Hf3GeO8 in I-42m
functional: DFT-r2SCAN
electronic part of the relative permittivity at the r²SCAN level: 4.52

ordered Mg0.25Cd0.75Se in Pmn21
functional: DFT-r2SCAN
electronic part of the relative permittivity at the r²SCAN level: 5.65

Pb2MgTeO6 in Fm-3m
functional: DFT-r2SCAN
electronic part of the relative permittivity at the r²SCAN level: 5.11

GaBP2 in I-42d
functional: DFT-r2SCAN
electronic part of the relative permittivity at the r²SCAN level: 9.89

LaSb3S6 in P21/m
functional: DFT-r2SCAN
electronic part of the relative permittivity at the r²SCAN level: 8.20

Sr8Sb4OF2 in I4/mmm
functional: DFT-r2SCAN
electronic part of the relative permittivity at the r²SCAN level: 6.79

BaBi2O4 in C2/m
functional: DFT-r2SCAN
electronic part of the relative permittivity at the r²SCAN level: 4.69

CO2 in P42/mnm
functional: DFT-r2SCAN
electronic part of the relative permittivity at the r²SCAN level: 2.03

BaSi7P10 in P1
functional: DFT-r2SCAN
electronic part of the relative permittivity at the r²SCAN level: 10.01

Cs2Cd3Te4 in Ibam
functional: DFT-r2SCAN
electronic part of the relative permittivity at the r²SCAN level: 5.60

GaO in Pbca
functional: DFT-r2SCAN
electronic part of the relative permittivity at the r²SCAN level: 4.21

Rb3YF6 in I4/mmm
functional: DFT-r2SCAN
electronic part of the relative permittivity at the r²SCAN level: 1.88